HfTaNbTiO8 (Cmm2); DFT-PBE; DOS near EF (about ±0.4 eV) 0.420 states/eV per atom; spin polarization near the Fermi level 61.71 %; maximum spin magnetic moment on a single atom 0.585 μB; energy of mixing ΔE_mix (reference states: HfNb2TiO8 and HfTa2TiO8, both in space group Cmm2) -2.062 meV per atom
Ti2NbCN2 (P3m1), neutral vacancy on the C sublattice (V_C), 24-atom cell; LAK; DOS near EF (about ±0.4 eV) 0.419 states/eV per atom